Computed values

SrB2O4 (strontium metaborate) (Pbcn), (001) face / r2SCAN+rVV10 / IP: 6.14 eV
pyrophanite (manganese titanate), (0001) face / r2SCAN+U / IP: 4.62 eV